With r²SCAN molecular dynamics, we obtain for the recoil ejection of F from the surface of OH-covered amorphous HfO2 (6.7 nm⁻²) whose OH was then replaced by F at 3.3 nm⁻² (kick along the outward normal to the F atom, which has 2 F-Hf bonds to the surface and lies 1.93 Å below the highest atom, 1.19 nm² cell at 0 K, one trajectory after a recoil of 9.932 eV) (remark: the fragment may still share charge with the slab where its flight was stopped; a learned potential made the glass) a maximum restoring force on the F atom of 3.47 eV/Å, a fluorine height increase Δh at peak force of 1.25 Å, a polar ejection angle θ as the F clears the surface of 8 degrees, a lateral translational energy of F upon detachment from the surface of 0.05 eV, a slab kinetic energy at the moment of F escape of 0.60 eV and a maximum atomic displacement in the slab as the F atom clears the surface of 0.79 Å.